DFT results

Be7SiN6 (#21), (3 1 0) face by r²SCAN → surface energy 1.71 J/m²
NiBeSi (#216), (2 1 0) face, spin polarization neglected by r²SCAN → surface energy 1.46 J/m²
KLiBa2Ir2O9 (#194), (11-20) face by r²SCAN → surface energy 0.64 J/m²
SnSb2 (#164), (01-12) face by r²SCAN+rVV10 → surface energy 0.49 J/m²
CaCu2Ga8 (I4/mmm), (114) surface by r²SCAN → surface energy 0.91 J/m²
Ti2Pt2AlSb (#122), (1 0 1) face by GGA-PBEsol → surface energy 1.93 J/m²
ScAsTe3 (#12), (4 0 -1) face by r²SCAN+rVV10 → surface energy 0.30 J/m²
Li2BaGeSe4 (#121), (2 1 1) face by r²SCAN+rVV10 → surface energy 0.58 J/m²
Y2NF3 (P-4m2), (101) surface by r²SCAN (remark: may be polar) → surface energy 0.97 J/m²
Na2BiSbSe4 (#5), (0 0 1) face by r²SCAN → surface energy 0.23 J/m²
rocksaline MgMoN2, (10-10) face by r²SCAN → surface energy 2.64 J/m²
MnCr2O6 (#136), (1 1 0) face by r²SCAN → surface energy 1.08 J/m²
LiAlO2 (#166), (01-15) face, terminated at a different atomic plane by r²SCAN (remark: perhaps lowered by a distortion) → surface energy 0.54 J/m²
Ra6ThO8 (Fm-3m), (210) surface by r²SCAN → surface energy 0.62 J/m²
fluorite-type AuAl2, (1 1 0) face by r²SCAN → surface energy 1.33 J/m²
Cs3InV2O8 (P-3m1), (01-12) surface by r²SCAN → surface energy 0.37 J/m²
CsBaSb (#129), (1 0 1) face by r²SCAN → surface energy 0.26 J/m²
NbTeI3 (#13), (0 1 1) face by r²SCAN+rVV10 → surface energy 0.17 J/m²
ZrTiO4 (#13), (0 1 0) face by r²SCAN → surface energy 0.74 J/m²
AgZnIn4 (#97), (3 2 1) face by r²SCAN → surface energy 0.54 J/m²
MgAlIrS4 (Imma), (110) surface by r²SCAN → surface energy 0.82 J/m²
LaCuZnAs2 (#156), (01-11) face by r²SCAN → surface energy 0.51 J/m²
Ag2Hg2CdTe4 (#121), (1 0 1) face by r²SCAN+rVV10 → surface energy 0.29 J/m²
Ba3P (#162), (0001) face by r²SCAN+rVV10 → surface energy 0.34 J/m²
SF4 (#43), (1 2 0) face by r²SCAN+rVV10 → surface energy 0.10 J/m²
SrSc3Te6 (#12), (0 0 1) face by GGA-PBEsol → surface energy 0.36 J/m²
YZrRu (Pnma), (001) surface by GGA-PBEsol → surface energy 1.42 J/m²
AgCuMgGeTe4 (I-4), (121) surface by r²SCAN+rVV10 → surface energy 0.50 J/m²
LaYTi2O5S2 (I4mm), (100) surface by r²SCAN → surface energy 1.02 J/m²
IrTaO4 (#113), (1 1 1) face by r²SCAN (remark: may be polar) → surface energy 1.83 J/m²
NaGdTaNbO7 (#74), (1 0 1) face by r²SCAN → surface energy 1.31 J/m²
CaAl2Sb2 (R-3m), (10-17) surface by r²SCAN+rVV10 → surface energy 0.73 J/m²